First-principles data

Compound	System	Method	Remark	Result
B1 ZrN	substitutional Be impurity at the Zr site (Be(Zr))	r²SCAN	not checked against measurements	minimum principal component of the elastic dipole tensor (positive = expansive) -8.5 eV; middle principal value of the elastic dipole tensor Pij (positive = expands the crystal) -8.5 eV; largest principal value of the elastic dipole tensor (positive for lattice expansion) -1.9 eV
an N vacancy near the interface of Si3N4 on GaN(1-100)	0.5 Å into the GaN from interface 2, at a site bonded to 3 Ga + 1 Si	HSE	one site in one model; this method missed its lab check	thermodynamic charge transition level ε(+1/0) referenced to the GaN valence band maximum 2.41 eV; E_CBM(GaN) − ε(+1/0) 0.80 eV; thermodynamic charge-state transition energy (+1/0) measured from the valence band top of amorphous Si3N4 1.40 eV; conduction band minimum of amorphous Si3N4 minus the (+1/0) charge transition level 3.04 eV; thermodynamic charge transition level ε(0/-1) referenced to the GaN valence band maximum 2.44 eV; E_CBM(GaN) − ε(0/-1) 0.77 eV
Si dangling bond back-bonded to three Si atoms near the SiO2/Si(001) interface (model 3)	0.8 Å into the Si from interface 2, total charge 0, reaction: Si• + NH3 → Si-NH2 + H	HISS	one path at one site in one model; the bonds that change differ from those named; the released atom ends up bonded, not free; the products have a lower arrangement; not checked against measurements	back-reaction barrier, Eb,rev 0.87 eV
N2H4 on clean Pd(111)	adsorbed as the whole molecule, 0.95 per square nanometre	rev-vdW-DF2	the same calculation in r2SCAN+rVV10 missed its lab check	energy of adsorption, negative when adsorption is favorable -1.25 eV